Computed values

Formula	Case	Method	Smallest WBI between Sb and coordinated OH⁻	Maximum antimony–hydroxide bond order (Wiberg)
aqueous-phase [Sb(OH)₃]	trigonal pyramidal, spin multiplicity 1	ωB97M-V/SMD//B3LYP-D4 with no outer waters	0.69	0.71